DFT results

r2SCAN with HSE06 band edges predicts that Al on Zr's site in Mg6ZrO8 in Fm-3m (remark: further charges may be stable; The perfect crystal gains by a distortion that a defect or a carrier set off in another calculation, so it is probably unstable at 0 K, and these numbers are for the undistorted form; Its formation energy is below zero at every Fermi level, so either the crystal takes up this defect in bulk, or a competing phase that would limit it isn't listed) has an unpaired-electron count n_unp at a net charge of 0 of 1 and an unpaired-electron count n_unp at a net charge of -1 of 0.00.

r2SCAN with HSE06 band edges predicts that N(S) in Ca3SeS2 in P-3m1, trigonal has an unpaired-electron count n_unp at a net charge of +2 of 1, an unpaired-electron count n_unp at a net charge of +1 of 0.00, an unpaired-electron count n_unp at a net charge of 0 of 1 and an unpaired-electron count n_unp at a net charge of -1 of 0.00.

r2SCAN with HSE06 band edges gives Li(Ca) in SrCa5O6 in C2/m, monoclinic (site multiplicity 4, Wyckoff letter h, frac. coords 0 0.17 0.5) (remark: further charges may be stable) an unpaired-electron count n_unp at a net charge of 0 of 1 and an unpaired-electron count n_unp at a net charge of -1 of 0.00.

r2SCAN+rVV10 with HSE06 band edges predicts that V(Sn) in K3Na2SnP3 in Cmce, orthorhombic (remark: further charges may be stable) has an unpaired-electron count n_unp at a net charge of +2 of 0.00, an unpaired-electron count n_unp at a net charge of +1 of 1 and an unpaired-electron count n_unp at a net charge of 0 of 0.00.

r2SCAN with HSE06 band edges predicts that Zr on Y's site in Y2ZnS4 in Pnma (site 4a at 0 0 0) has an unpaired-electron count n_unp at a net charge of +1 of 0.00, an unpaired-electron count n_unp at a net charge of 0 of 1 and an unpaired-electron count n_unp at a net charge of -1 of 2.

r2SCAN with HSE06 band edges gives Fe(C) in 3C-SiC an unpaired-electron count n_unp at a net charge of +3 of 3, an unpaired-electron count n_unp at a net charge of +1 of 1 and an unpaired-electron count n_unp at a net charge of 0 of 0.00.

r2SCAN+rVV10 with HSE06 band edges predicts that Cr(Cd) in Cd5TeS4 in I-4m2, tetragonal (2a site at (0, 0, 0)) has an unpaired-electron count n_unp at a net charge of +1 of 3 and an unpaired-electron count n_unp at a net charge of 0 of 4.

r2SCAN with HSE06 band edges gives Al on Hf's site in SrHfO3 in Pnma an unpaired-electron count n_unp at a net charge of +2 of 1, an unpaired-electron count n_unp at a net charge of +1 of 0.00, an unpaired-electron count n_unp at a net charge of 0 of 1 and an unpaired-electron count n_unp at a net charge of -1 of 0.00.

r2SCAN with HSE06 band edges gives Mg(La) in La3YO6 in Ia-3, cubic an unpaired-electron count n_unp at a net charge of +2 of 1, an unpaired-electron count n_unp at a net charge of +1 of 0.00, an unpaired-electron count n_unp at a net charge of 0 of 1 and an unpaired-electron count n_unp at a net charge of -1 of 0.00.

r2SCAN with HSE06 band edges predicts that V(F) in ScInF4 in C2/c, monoclinic (on the 8f position with (x, y, z) = (0.11, 0.1, 0.94)) (remark: further charges may be stable) has an unpaired-electron count n_unp at a net charge of +1 of 0.00, an unpaired-electron count n_unp at a net charge of 0 of 1 and an unpaired-electron count n_unp at a net charge of -1 of 0.00.

r2SCAN with HSE06 band edges predicts that Co(Li) in Li5TaO5 in C2/m, monoclinic (atomic position 4i: 0.29, 0, 0.15) has an unpaired-electron count n_unp at a net charge of +4 of 4, an unpaired-electron count n_unp at a net charge of +1 of 3, an unpaired-electron count n_unp at a net charge of 0 of 2, an unpaired-electron count n_unp at a net charge of -1 of 1 and an unpaired-electron count n_unp at a net charge of -2 of 0.00.

r2SCAN with HSE06 band edges predicts that In(Zn) in 6H-ZnS (on the 2b lattice site, (x, y, z) = (1/3, 2/3, 0.17)) (remark: further charges may be stable) has an unpaired-electron count n_unp at a net charge of +1 of 0.00 and an unpaired-electron count n_unp at a net charge of 0 of 1.

r2SCAN+rVV10 with HSE06 band edges gives Te vacancy in Cu2HgSiTe2Se2 in C2 an unpaired-electron count n_unp at a net charge of 0 of 0.00 and an unpaired-electron count n_unp at a net charge of -1 of 1.

r2SCAN with HSE06 band edges predicts that Ni(Nb) in fergusonite LuNbO4 in C2/c, monoclinic (remark: further charges may be stable) has an unpaired-electron count n_unp at a net charge of +3 of 0.00, an unpaired-electron count n_unp at a net charge of +2 of 3, an unpaired-electron count n_unp at a net charge of 0 of 1, an unpaired-electron count n_unp at a net charge of -1 of 4, an unpaired-electron count n_unp at a net charge of -2 of 3 and an unpaired-electron count n_unp at a net charge of -3 of 2.

r2SCAN with HSE06 band edges gives Mg(Al) in grossite CaAl4O7 (on the 8f position with (x, y, z) = (0.12, 0.44, 0.74)) (remark: further charges may be stable) an unpaired-electron count n_unp at a net charge of 0 of 1 and an unpaired-electron count n_unp at a net charge of -1 of 0.00.

r2SCAN+rVV10 with HSE06 band edges predicts that Bi(Ba) in BaBi2O4 in C2/m, monoclinic (remark: further charges may be stable) has an unpaired-electron count n_unp at a net charge of +3 of 0.00, an unpaired-electron count n_unp at a net charge of +2 of 1 and an unpaired-electron count n_unp at a net charge of +1 of 0.00.

r2SCAN with HSE06 band edges predicts that Ni on Mg's site in Mg2ZnSe2S in Cmc21 has an unpaired-electron count n_unp at a net charge of +1 of 3, an unpaired-electron count n_unp at a net charge of 0 of 2 and an unpaired-electron count n_unp at a net charge of -1 of 1.

r2SCAN with HSE06 band edges predicts that V(N) in Hf2N2Se in P63/mmc, hexagonal (remark: further charges may be stable) has an unpaired-electron count n_unp at a net charge of +3 of 0.00, an unpaired-electron count n_unp at a net charge of +2 of 1 and an unpaired-electron count n_unp at a net charge of +1 of 0.00.

r2SCAN with HSE06 band edges predicts that Ni(Zr) in Zr3O3N2 in Cmcm, orthorhombic (Wyckoff 4c, x = 0, y = 0.19, z = 0.25) has an unpaired-electron count n_unp at a net charge of +1 of 3, an unpaired-electron count n_unp at a net charge of 0 of 2, an unpaired-electron count n_unp at a net charge of -1 of 1, an unpaired-electron count n_unp at a net charge of -2 of 2, an unpaired-electron count n_unp at a net charge of -3 of 1 and an unpaired-electron count n_unp at a net charge of -4 of 0.00.

r2SCAN with HSE06 band edges predicts that Se on Zn's site in ZnBe2Se3 in Cc has an unpaired-electron count n_unp at a net charge of +2 of 0.00, an unpaired-electron count n_unp at a net charge of +1 of 1, an unpaired-electron count n_unp at a net charge of 0 of 0.00, an unpaired-electron count n_unp at a net charge of -1 of 1 and an unpaired-electron count n_unp at a net charge of -2 of 0.00.

r2SCAN with HSE06 band edges gives Li(Mg) in MgSnN2 in Pna21, orthorhombic (remark: further charges may be stable) an unpaired-electron count n_unp at a net charge of 0 of 1 and an unpaired-electron count n_unp at a net charge of -1 of 0.00.

r2SCAN with HSE06 band edges gives Cd(Ag) in SrAgAsO4 in Cmcm, orthorhombic an unpaired-electron count n_unp at a net charge of +1 of 0.00, an unpaired-electron count n_unp at a net charge of 0 of 1 and an unpaired-electron count n_unp at a net charge of -1 of 0.00.

r2SCAN with HSE06 band edges gives Sb(Ge) in Ba2GeO4 in P21/c, monoclinic an unpaired-electron count n_unp at a net charge of +1 of 0.00, an unpaired-electron count n_unp at a net charge of -1 of 0.00, an unpaired-electron count n_unp at a net charge of -2 of 1 and an unpaired-electron count n_unp at a net charge of -3 of 0.00.

r2SCAN with HSE06 band edges gives Co(Mg) in Ba2MgC6O6N6 in R-3, rhombohedral an unpaired-electron count n_unp at a net charge of 0 of 3 and an unpaired-electron count n_unp at a net charge of -1 of 2.